DFT results

interstitial H in amorphous In-Si-Zn oxide (In:Si:Zn = 3:1:2), 145-atom sample no. 3, Fermi level at the conduction band minimum, against ½H2; HISS (remark: a learned potential made the glass; not checked against measurements); formation energy E^f[X^q] of the lowest-energy site, q = +1: -0.61 eV; minimum E_form over sites (q = -1, non-hydride structures omitted at q = -1): -0.28 eV; defect formation energy at the lowest-energy site (q = -1, OH beside two trapped electrons): -0.67 eV
interstitial H in amorphous In-Ga-Sn-O with an In:Ga:Sn atomic ratio of 4:1:1, simulation cell of 155 atoms, sample ID 5, Fermi level at the conduction band bottom, energies vs. ½H2; HSE (remark: a learned potential made the glass; not checked against measurements); formation energy E^f[X^q] of the lowest-energy site, q = +1: -1.62 eV; minimum E_form over sites (q = -1, non-hydride structures omitted at q = -1): 1.28 eV